{"formula": "In3Ga3S2Se4", "sg": "Cm", "case": "sheet, 2 layers", "xc": "HSE06@PBE", "remark": "doubtful", "E_vac − E_CBM [eV]": 4.04}
{"formula": "ordered GaP0.5Sb0.5", "sg": "No. 156", "case": "(11-20)-oriented surface, slab thickness = 6.2 Å", "xc": "PBE", "E_vac − E_CBM [eV]": 4.60}
{"formula": "GeAsSe", "case": "free-standing 2D crystal", "xc": "r2SCAN", "E_vac − E_CBM [eV]": 3.67}
{"formula": "Zn3STe2", "sg": "Cm", "case": "(010) surface, 18.9 Å film", "xc": "PBEsol", "E_vac − E_CBM [eV]": 4.08}
{"formula": "GaNO4", "sg": "I-4", "case": "(100) surface, 9.1 Å film", "xc": "LDA", "E_vac − E_CBM [eV]": 4.92}
{"formula": "monoclinic LiBO2", "case": "(010)-oriented surface, slab thickness = 6.6 Å", "xc": "HSE06@PBE", "E_vac − E_CBM [eV]": 0.89}
{"formula": "HfGeO4", "sg": "No. 65", "case": "(100)-oriented surface, slab thickness = 6.5 Å", "xc": "PBEsol", "E_vac − E_CBM [eV]": 6.35}
{"formula": "ordered In0.5Ga0.5P0.25As0.75", "sg": "No. 160", "case": "(11-20)-oriented surface, slab thickness = 4.1 Å", "xc": "r2SCAN", "E_vac − E_CBM [eV]": 3.56}
{"formula": "ordered GaP0.5As0.5", "sg": "No. 115", "case": "(100)-oriented surface, slab thickness = 5.9 Å", "xc": "PBEsol+D3", "E_vac − E_CBM [eV]": 4.87}
{"formula": "ordered In0.5Al0.5P0.5Sb0.5", "sg": "No. 156", "case": "(11-20)-oriented surface, slab thickness = 6.4 Å", "xc": "PBE", "E_vac − E_CBM [eV]": 4.59}
{"formula": "HfO2", "sg": "No. 137", "case": "(100)-oriented surface, slab thickness = 7.1 Å", "xc": "LDA", "E_vac − E_CBM [eV]": 2.43, "measured": "HfO2 (phase not stated): electron affinity = 2.7 eV"}
{"formula": "ordered HfS0.75Te0.25Se", "case": "free-standing 2D crystal", "xc": "PBEsol", "E_vac − E_CBM [eV]": 5.07}